DFT results

formula & symmetry & system & functional & remark & result \\
\hline
rutile TiO2 with 2 Ta for Ti and 2 N for O in 8 formula units & - & lowest arrangement found, stress-free, space group P1, the ideal rutile cell's axes a ≤ b & LDA & not checked against measurements & a-axis lattice constant 4.615 Å; lattice constant b 4.616 Å; length of lattice vector c 2.962 Å; V/f.u. 31.55 Å^3; greatest deviation of any interaxial angle from 90° 0.1 degrees \\
Ir(111) surface with a 1/4 ML (2×2) oxygen overlayer in fcc hollow sites & - & O atom (bonded to C; accepting an H bond from O) of intact adsorbed acetylacetone (enol), coverage 0.98 per nm² & PBEsol ΔSCF on r2SCAN+rVV10 geometries & not checked against measurements; a bond of the surface opens & core-level O 1s binding-energy shift (relative to O bonded to C in gaseous Hacac, after adding the adsorbate-free surface's work function) -0.93 eV \\
α-quartz SiO2 & P3221 & oxygen-site arsenic (AsO), charge -1, atom: Si with 3 O at 1.64 to 1.66 Å and 1 As at 2.19 Å, 2.2 Å from the defect & r²SCAN & - & net Bader charge on Si in the ground state 2.81 e; defect-induced change in the Bader charge on silicon -0.42 e \\
polar orthorhombic Hf0.25Zr0.75O2 (S.G. 29, Pca21), 3.12% O site vacancies, uncompensated & - & stress-free, one quasi-random Zr24Hf8O62 cell, lowest unconstrained path found for polarization reversal in 32 formula units & GGA-PBEsol & not checked against measurements; its saddle is one of uniform reversal; a path that begins at a vacancy wasn't tried & transition-state energy for polarization switching, relative to the initial polar state 49.7 meV per formula unit \\
Ga1 In1 O4 Zn1 & P2/m & aluminum-zinc pair (AlGa–ZnGa), Ga and Zn ordered in rows, charge 0, spin 1/2, about Cs symmetry, nucleus: Zn with 4 O at 1.94 to 1.99 Å, part of the defect, 2.54 Å from the atom with the most spin & DD-PBE0 on HSE06 geometries & - & eQV_zz/h (⁶⁷Zn) 7.55 MHz; Voronoi atomic spin population ρ 0.006 electrons \\
isolated system of one neutral calcium atom and one neutral rubidium atom & - & lowest electronic state found, relative to the separate atoms & scalar-relativistic ωB97M-V & not checked against measurements & interatomic potential energy U(r) at r = 3.25 Å 0.490 eV; interatomic potential energy U(r) at r = 3.5 Å 0.192 eV; interatomic potential energy U(r) at r = 3.75 Å 0.021 eV \\
a regular Al-O bond near the interface of amorphous Al2O3 on amorphous InGa3Zn2O8 & - & 0.1 Å into the amorphous InGa3Zn2O8 from interface 1, total charge 0, reaction: among the atoms of Al-O + H2, a step that breaks In-O and H-H and forms In-H, Zn-O and O-H & RPBE & one path at one site in one model; a more direct path may be much lower; not checked against measurements & forward barrier height 0.96 eV; reverse activation energy 0.03 eV \\
amorphous HfO2 film on amorphous InGaZnO4 & - & Zn atom (bonded to 5 O at 1.92 to 2.23 Å; 0.3 Å into the amorphous InGaZnO4 from the interface) in a stack & PBEsol ΔSCF on HSE06 geometries & atoms' shifts narrowly missed their lab check; one small model of the interface & Zn 2p binding energy shift relative to the average inside the amorphous InGaZnO4 -0.35 eV; initial-state Zn 2p core-level shift with respect to the average line position inside the a-InGaZnO4 -0.42 eV; final-state contribution to the Zn 2p core-level shift relative to the mean line inside the amorphous InGaZnO4 0.07 eV \\
CuI(110) & - & reaction Cu* + pyridine(g) → Cu(py)* (py = pyridine) at a top Cu atom (originally bonded to 3 I), 1.52 nm² cell & RPBE//r2SCAN+rVV10 & not checked against measurements; includes a rearrangement of the surface & reaction energy of the ligand's uptake -0.19 eV \\
Si(NHSiH3)3-NH2 + HCl reaction in water (Si–N bond breaking, silicon nitride cluster model) & - & 3 further explicit waters, etchant at 1 mol/L, its parts already together, associative path & PBE0-D3(BJ)/SMD//B3LYP-D4 & this method missed its lab check; ωB97M-V's Si-N barriers are far below those from measured etch rates & free energy of activation ΔG_act (25 °C, max. rise from reactants or any prior minimum) 64.8 kJ/mol; lg(k/s⁻¹) per bond from Eyring theory at 25 °C and c(preassociated etchant) = 1 mol/L 1.4 \\
N2 O1 Si2 & Cmc21 & titanium interstitial migration, path: the lowest for long-range travel along one line, charge +2 & HSE & a rival form or path lies close; not checked against measurements & activation volume for migration (positive when the barrier increases with pressure) 6.5 Å^3 \\
Si & - & magnesium substitutional (MgSi), charge 0, C3v but nearly Td symmetry & RPBE at r2SCAN's lattice & - & mean bond length d_Mg–Si from the defect Mg to its 4 nearest Si atoms (64-atom host supercell, 1×1×1 k-mesh) 2.553 Å \\
β-Si3N4 & - & carbon-oxygen pair (CSi–ON), charge -2, spin 1/2, on the N site with 3 Si at a mean 1.74 Å, about C1 symmetry, nucleus: Si with 4 N at 1.72 to 1.74 Å, 2.51 Å from the atom with the most spin & HSE & - & Voronoi atomic spin population ρ 0.007 electrons; s-orbital spin population in the atom's PAW sphere 0.001 electrons; p-projected spin magnetization within the atom's PAW sphere 0.001 electrons; d-projected spin magnetization within the atom's PAW sphere 0.003 electrons \\
Mg1 O1 & Fm-3m & mode I cleavage on (110), cut between atomic planes 1.48 Å apart, with Mg and O outermost on both sides & PBEsol on rescaled r2SCAN geometries & not checked against measurements & relaxed cleavage energy (sum over both faces, 1×1 cell) 4.71 J/m²; unrelaxed cleavage energy (total for both faces) 5.03 J/m²; rigid-block cohesive strength estimated at the separation of maximum traction in r2SCAN 33.8 GPa \\
gallium zinc oxide (amorphous, 1 Ga per 1 Zn) & - & O atom (bonded to 1 Ga and 3 Zn at 1.94 to 2.10 Å), defect-free, quenched sample 1 & r2SCAN with semicore states & such values missed their lab check; a learned potential made the glass & ¹⁷O QCC (C_Q) -4.92 MHz \\
rutile SnO2 & P42/mnm & tin-site bismuth (BiSn), charge -1, atom: Sn with 6 O at 2.01 to 2.09 Å, 3.3 Å from the defect & PBEsol ΔSCF on r2SCAN geometries & such values missed their lab check, which had only other elements & change in tin 3d binding energy from its perfect-crystal value -0.50 eV \\
zinc-blende SiGe & - & cobalt interstitial (Co_i), an ordered alloy, in its lowest form at each charge & HSE & not checked against measurements & charge-state +1 relaxation volume, Fermi level pinned to the valence band edge 5.8 Å^3; Ω_rel for q = +1 with E_F at the conduction-band minimum 3.0 Å^3; dE_f/dε_∥ ((001) biaxial strain, tension positive, charge state +1, E_F = E_VBM) -40 meV/%; formation energy change per unit tensile strain under [110] uniaxial stress, q = +1, E_F at the valence band maximum -19 meV/% \\
Ru & P63/mmc & open step along [1-100] on the (0001) surface, unreconstructed, one layer high, from the vicinal (1 1 -2 14) surface with terraces 9.4 Å wide, mean of two alternating steps & LDA on rescaled PBEsol geometries & the same calculation in r2SCAN+rVV10 missed its lab check & formation energy per step-edge period 1267 meV; step formation energy β per unit length 273.4 meV/Å \\
a-In–Ga–Zn–O with cation ratio In:Ga:Zn = 1:4:1 & - & Ga atom (bonded to 4 O; 3.20 Å from the defect) at an O vacancy (charge 0; the missing O was bonded to 3 Ga; nearest metals Ga at 1.6 Å, Ga at 1.7 Å, Ga at 2.4 Å, Ga at 2.8 Å and Ga at 3.2 Å) & r²SCAN & such values missed their lab check; a learned potential made the glass; the sign means little, as η is near 1 & ⁷¹Ga quadrupole coupling constant (C_Q) 19.8 MHz; EFG asymmetry parameter η 0.94 \\
W(CO)6 adsorbed on bare bixbyite-structured In2O3(111) & - & coverage 0.56 per nm², intact & rev-vdW-DF2//r2SCAN+rVV10 & not checked against measurements; the gap nearly closes, so it's sensitive to the cell and method; a bond of the surface opens & E_ad (negative values indicate attraction to the surface) -0.66 eV \\
asymmetrical tilt grain boundary Σ3 (771)/(113), rotation axis [1-10], in fcc Au & - & - & r2SCAN + Landauer transport & this method missed its lab check & RA product 0.126 fΩ m²; average reflection probability R for electrons incident from the (771) grain 11.2 %; average reflection probability R for electrons incident from the (113) grain 8.90 %; G/A (Landauer) 0.7992 ×10¹⁵ S/m² \\
Ge & - & copper interstitial (Cu_i) & HSE & a lower state may be missing; this method missed its lab check & highest stable charge state 1 e; lower end of the stable charge-state range 0.00 e \\
a-In–Ga–Zn–O with cation ratio In:Ga:Zn = 1:3:6 & - & O atom (bonded to 2 In and 1 Zn at 1.96 to 2.24 Å), defect-free, quenched sample 1 & HSE06 on r2SCAN geometries & such values missed their lab check; a learned potential made the glass & ¹⁷O QCC (C_Q) -4.84 MHz \\
amorphous Al2O3 film surface with an areal OH density of 7.2/nm² & - & reaction O-H* + MoO2Cl2 → O-MoO2Cl* + HCl at a full inhibitor layer of acetylacetone (enol) (bound by Hacac + OH* → C5H7O2* + H2O; 3.6 per nm²), less one molecule per cell,, 1.11 nm² cell, gas at 10 Pa & transition-state theory on optB88-vdW//r2SCAN+rVV10 & not checked against measurements; from a constrained structure, not a true saddle; one patch of a glass that a learned potential made; the slab has a lower form; the top may be a constrained point on the way into the layer; with estimated vibrations & Arrhenius activation energy E_a with the adsorbed state as initial state, T = 400 °C 0.30 eV; log10 of the rate constant from the adsorbed state in s⁻¹ at 400 °C 10.1; log10 of the reverse rate constant in s⁻¹ at 400 °C 6.5; log10 of the reaction probability per surface collision at 400 °C -3.9 \\